initially clean Cu(111) with 4.6 H atoms added per nm², recoil ejection of H from the surface, outermost surface H, 3-fold coordinated to Cu, one run after a 2.782 eV kick straight out along the normal, lateral cell area 0.66 nm², 0 K
functional: r²SCAN molecular dynamics
F_restoring on H at t = 2.41 fs: 1.71 eV/Å
F_restoring on H at t = 5.31 fs: 1.91 eV/Å
F_restoring on H at t = 9.61 fs: 0.84 eV/Å
F_restoring on H at t = 15.12 fs: 0.36 eV/Å

bare m-ZrO2(-111) surface, surface Zr atom (bonded to 6 O, and to O of the adsorbate; 1.3 Å below the adsorbate-free surface's top heavy atom) beside intact adsorbed EtOH, surface concentration Γ = 0.75 nm⁻²
functional: r²SCAN+rVV10
smallest bonded Zr–O distance: 2.11 Å
largest bond length d(Zr–O): 2.22 Å
bond length between surface Zr and adsorbate O: 2.26 Å

slab model of the monoclinic Hf0.5Zr0.5O2 (010) surface (P21/c, free-standing, 6 cation layers), hafnium and zirconium occupying alternate planes, 3 H2O added to each face of the 27 Å² cell
functional: r²SCAN+rVV10
remark: not checked against measurements; some molecules are loosely bound and turn easily; sensitive to the arrangement of H
relative change in interlayer spacing from the bulk value for cation layers 1 and 2 (layer 1 at the face with the higher vacuum level): 0.3 %
relative change in interlayer spacing from the bulk value for cation layers 2 and 3 (layer 1 at the face with the higher vacuum level): 0.1 %
relative change in interlayer spacing from the bulk value for cation layers 3 and 4 (layer 1 at the face with the higher vacuum level): 0.0 %
relative change in interlayer spacing from the bulk value for cation layers 4 and 5 (layer 1 at the face with the higher vacuum level): 0.1 %
relative change in interlayer spacing from the bulk value for cation layers 5 and 6 (layer 1 at the face with the higher vacuum level): 0.2 %

gaseous SbI2, name: antimony diiodide
functional: CCSD(T)//ωB97X-D3(BJ)
remark: not checked against measurements; probably a little low, as the bonds to iodine come out too short
VEA: 1.90 eV

the gas-phase dissociation CrO2H(OiPr) → CrO2(OiPr) + H
functional: B2GP-PLYP-D3(BJ)//ωB97X-D3(BJ)
remark: not checked against measurements; the double hybrid and the other functionals disagree; spin-contaminated
ΔE_diss(0 K): 4.73 eV

gaseous V(OMe), name: methoxovanadium
functional: binary-encounter-Bethe (BEB) theory on Hartree-Fock orbitals with an ωB97M-V threshold
remark: not checked against measurements; Hartree-Fock's electronic state may differ from DFT's
total ionization cross section at an incident electron energy of 50 eV: 8.11 Å²
total ionization cross section at an incident electron energy of 70 eV: 8.49 Å²
total ionization cross section at an incident electron energy of 100 eV: 8.31 Å²
total ionization cross section at an incident electron energy of 200 eV: 6.79 Å²
total ionization cross section at an incident electron energy of 500 eV: 4.14 Å²
total ionization cross section at an incident electron energy of 1000 eV: 2.56 Å²

Cl⁻ + IrCl⁺ ion-pair channel of gas-phase IrCl2 under electron impact
functional: ωB97M-V//ωB97X-D3(BJ)
remark: not checked against measurements
0 K thermochemical threshold energy: 9.36 eV

H-transfer step from adsorbed AlH3Cl to the W(110) surface, AlH3Cl* → AlH2Cl* + H*
functional: harmonic transition-state theory on optB88-vdW//rev-vdW-DF2
remark: the same calculation in rev-vdW-DF2 missed its lab check on barriers
log₁₀ of the forward rate constant kf (s⁻¹) at 200 °C: 12.6
log₁₀ of the forward rate constant kf (s⁻¹) at 300 °C: 12.7
log₁₀ of the forward rate constant kf (s⁻¹) at 400 °C: 12.8
base-10 logarithm of the per-site reverse rate constant in s⁻¹ at 300 °C and unit coverages: 10.8

β-Si3N4 (P63/m), C on Si's site next to P on Si's site, in its lowest form at each charge
functional: DFT-HSE06
remark: not checked against measurements
lowest diagonal component of the elastic dipole tensor in its principal axes, for charge state -1 and a Fermi level at the valence band edge (positive if it swells the crystal): -13.5 eV
P2 (principal elastic dipole components ordered P1 ≤ P2 ≤ P3, positive = expansive), q = -1, EF = E_VBM: -13.1 eV
maximum eigenvalue of the elastic dipole tensor Pij for q = -1 and EF = E_VBM (positive = expansive): 0.7 eV

single gas-phase pair of neutral Cl and Hf atoms, zero of energy at infinitely separated atoms, lowest electronic state obtained
functional: scalar-relativistic ωB97M-V
remark: not checked against measurements; lacks spin-orbit coupling, which matters here
interatomic potential at 1 Å: 130.5 eV
interatomic potential at 1.1 Å: 84.65 eV
interatomic potential at 1.2 Å: 55.60 eV
interatomic potential at 1.3 Å: 35.33 eV
interatomic potential at 1.4 Å: 21.83 eV
interatomic potential at 1.5 Å: 12.63 eV

bond-breaking step that turns adsorbed CH3C(C)NC into adsorbed CH2C(C)NC plus hydrogen adatom on Co/Si-terminated CoSi(100)
functional: RPBE//rev-vdW-DF2
transition-state energy relative to the adsorbed reactant: 0.95 eV

hcp Ru
functional: r²SCAN+SOC
remark: not checked against measurements
(ħω_p,a)²: 72.6 eV²
cc component of the squared intraband plasma frequency, (ħω_p,cc)²: 91.7 eV²